Simulation summary

r²SCAN gives a neutral Sb monovacancy (5-fold site) in Sr₂Pd₄SnSb₃ [#115] (30 atoms per supercell) an average DOS within approximately ±0.4 eV of the Fermi level of 0.438 states/eV per atom.